Simulation summary

## MnPtNi2 (P4/mmm, no. 123)
PBEsol results
E_MCA/V (easy axis positive): 7.999 MJ/m³
M_orb for the most magnetic atomic species: 0.080 μ_B
Poisson's ratio (Hill): 0.293
longitudinal acoustic velocity (polycrystalline average): 5.285 km/s
polycrystalline shear wave velocity: 2.859 km/s
Debye temperature (elastic): 413.9 K